Calculated properties

[DFT (PBEsol)] Cr2CoB2 (P4/mbm): bulk elastic modulus = 321 GPa
[DFT-LDA] V3CrAl5 (Imm2): electronic density of states near the Fermi level (within about 0.4 eV) = 0.887 states/eV per atom, spin polarization near EF = 1.86 %, maximum spin magnetic moment on a single atom = 0.192 μB
[AM05] lanthanum lutetium oxide (P3m1, #156), (11-20) slab, 3.7 Å thick: valence band maximum below the vacuum level = 4.25 eV
[hybrid DFT (HSE06)] Pd5Au2Zn2 (C2/m, #12): calculated band gap = 0.00 eV